Calculated properties

At the DFT (PBE) level, a (001) film of MnP (about 9 Å thick, with Te for the outermost P) shows a density of states within about 0.2 eV of the Fermi level of 0.624 states/eV per atom, a spin polarisation near the Fermi level of -45.69 % and a largest spin moment on one atom of 2.454 μB. At the DFT (PBE) level, the ScHf4N5 (001) surface (I4/m) (9.0 Å thick film) shows a density of states within about 0.2 eV of the Fermi level of 0.309 states/eV per atom.